Calculated properties

CaMgIn (Pnma), (001) surface, 8.7 Å film / r²SCAN+SOC / electron work function: 3.1 eV
magnesium beryllium telluride (MgBe3Te4) (P-43m) / r²SCAN / V/N: 25 A^3/atom
Rb2PdSSe (Imm2) / PET-OMAD-S (machine-learned potential) / Voigt–Reuss–Hill shear modulus: 15.76 GPa / Hill Young's modulus EH: 40.46 GPa / Hill-averaged Poisson ratio: 0.284 / longitudinal wave speed cL in a polycrystal: 3.312 km s⁻¹ / transverse wave speed cT in a polycrystalline solid: 1.820 km s⁻¹ / Debye temperature from elastic wave velocities: 201.1 K
barium platinum arsenide (BaPt2As2) (I4/mmm) / LDA / density of states within about 0.2 eV of the Fermi energy: 0.527 states/eV per atom
L12 Pt3Al, Sn replacing Al (Sn_Al), substituted fraction x = 1/8 / AM05 (remark: doubtful: it includes the strain energy of another functional's geometry) / substitution energy E_sub: 1.2 eV
YSc4N5 (C2/m), neutral Y-on-Sc antisite (site 2 of 2), 30-atom cell / PBE0 / calculated maximum gap around the Fermi energy: 1.653 eV / calculated HOMO-LUMO gap: 1.653 eV
strontium yttrium silver selenide (SrYAgSe3) (P21/m) / TASK / electron effective mass m*: 0.45 mₑ
strontium rhodium platinum nitride (Sr2RhPtN) (P4/mmm) / r²SCAN / cell parameter a: 5.343 angstrom / c-axis lattice parameter: 3.732 angstrom
barium lanthanum titanium oxide (Ba2LaTi2O7) (I4/mmm), neutral missing O atom (v_O) (site 3 of 3), 24-atom supercell, elemental reference states / PBEsol / E_f: 5.8 eV
TiCuAl2 intermetallic (R-3m), (11-20) surface, film thickness 4.2 Å / HISS / calculated band gap: 0.0 eV
ordered In2Si0.25Ge0.75O (C2) / SevenNet-l3i5 (machine-learned potential) / heat of formation: -0.4 eV atom⁻¹
InAu2Bi intermetallic (Pm), neutral missing In atom (v_In), 24 atoms/cell / r²SCAN / average outward displacement of the defect's nearest neighbors: 0.198 angstrom / maximum displacement of a host atom from its unrelaxed position: 0.380 angstrom
Mg4PdAl (I422), (100) surface, 16.8 Å film / PBEsol / electron work function: 3.5 eV
Ag2InSbSe4 (Aem2) / HSE06 / calculated band gap: 1.9 eV
scandium bismuth selenide (Sc5BiSe4) (Immm), (010) surface, film thickness 8.3 Å / HSE06 / calculated band gap: 0.0 eV
strontium bismuth niobium oxide (Sr2BiNbO6) (R3) / TASK / energy at which optical absorption first reaches 10 per micrometre: 3.934 eV / reflectance at 589 nm: 13.19 % / index of refraction at 589 nm: 2.141 / imaginary part of the refractive index at 589 nm: 0.000 / index of refraction at 193 nm: 2.051 / imaginary part of the refractive index at 193 nm: 1.244
YAg6Al4 intermetallic (P-6m2) / mBEEF / density of states within about 0.4 eV of the Fermi energy: 0.327 states/eV per atom
Cs2N3Br (P4/mbm), (100) surface, 9.4 Å film / HSEsol / calculated smallest valence-to-conduction band gap at the same k-point: 4.832 eV
Nb2Rh intermetallic (I4/mcm) / PBEsol (remark: without LO-TO splitting) / highest optical phonon frequency at Γ: 316 cm-1
AuGa intermetallic (Pnma), (110) surface, film thickness 6.2 Å / r²SCAN / average nearest-neighbor distance ⟨dNN⟩: 2.520 angstrom / z_max − z_min of the slab's atomic positions: 5.697 angstrom / shortest interatomic distance d_min: 2.491 angstrom
indium sulfide (InS), 2D sheet / vdW-DF-C09 / IP: 6.5 eV
ordered GaP0.6As0.4 (Imm2) / LDA / calculated smallest valence-to-conduction band gap at the same k-point: 0.946 eV [measured: GaP0.6As0.4 (alloy, F-43m): smallest direct gap 2.16 eV (polycrystal, 1e+17 carriers per cm³, 300 K, electroreflectance)]
Ba3ZnN2O (P4/mmm), (110) surface, 11.5 Å film / r²SCAN+SOC / conduction band minimum below the vacuum level: 1.7 eV
ScIrCoGa intermetallic (F-43m), (110) surface, film thickness 8.6 Å / LDA / electron work function: 4.2 eV
MgZnO2 (P-4m2) / HISS / calculated band gap: 4.4 eV [measured: Mg0.5Zn0.5O (alloy): band gap 4.5 eV (film)]
WSeTe (Pmmn), P replacing Se (P_Se), substituted fraction x = 1/8 / HSE06 / calculated HOMO-LUMO gap: 0.000 eV
cesium lanthanum silver iodide (Cs2LaAgI6), (10-10)-oriented slab, approximately 7 Å thick, with Cl on the outermost I sites / PBEsol / average nearest-neighbor distance ⟨dNN⟩: 3.071 angstrom / distance between the outermost atomic planes: 4.062 angstrom / minimum distance d_min from a substitution site to any atom in the rest of the slab: 2.659 angstrom
Rh4Ni intermetallic (Immm), (001) surface, film thickness 19.7 Å / PBEsol / average nearest-neighbor distance ⟨dNN⟩: 2.558 angstrom / z_max − z_min of the slab's atomic positions: 18.07 angstrom / shortest interatomic distance d_min: 2.502 angstrom
AgZn7Ga4 intermetallic (P-3m1), Mg replacing Ag (Mg_Ag), substituted fraction x = 1/4 / r²SCAN / substitution energy E_sub: -0.2 eV
MgAg5Ga6 intermetallic (C2/m), neutral missing Ga atom (v_Ga) (site 2 of 2), 36 atoms/cell / HSE06 / density of states within about 0.4 eV of the Fermi energy: 0.276 states/eV per atom
Y2Ti2O5S2(101) surface (I4/mmm), film thickness 11.1 Å / r²SCAN+rVV10 / conduction band minimum below the vacuum level: 3.7 eV
strontium rhodium silver nitride (Sr2RhAgN) (P4/mmm) / PBEsol / elastic tensor component C33: 295.6 GPa / elastic tensor component C44: 26.12 GPa / Hill-averaged Poisson ratio: 0.278 / longitudinal wave speed cL in a polycrystal: 4.423 km s⁻¹ / transverse wave speed cT in a polycrystalline solid: 2.451 km s⁻¹ / Debye temperature from elastic wave velocities: 292.2 K